Simulation summary

Crystal, Symmetry, Functional, Remark, top zone-centre optical mode [1/cm]
Ba4Ge3O10, I4/mmm, rigid-ion Morse (force field), without LO-TO splitting, 718
Ba2TaPbO6, P4/mmm, MACE-MPA-0 (machine-learned potential), without LO-TO splitting, 689
Mg3CdN2O, P4/mmm, CHGNet 0.3.0 (machine-learned potential), without LO-TO splitting, 553
MnGaB, Cmmm, PBEsol, without LO-TO splitting, 969
AsSeBr, P3m1, PET-OMat-S+D3(BJ) (machine-learned potential), without LO-TO splitting, 264
TaW5Cr, Fmm2, MACE-MPA-0 (machine-learned potential), without LO-TO splitting, 266
NbCo4Pt, F-43m, PBEsol, without LO-TO splitting, 375
C10H4Br2N4S4, P21/c, rVV10, without LO-TO splitting, 3140